First-principles data

- alpha-Al2O3 (R-3c), P on Al's site, charge -2, C3 symmetry: HSE06 at r2SCAN's lattice average P–O bond length over 3 bonds to the defect P 1.922 Å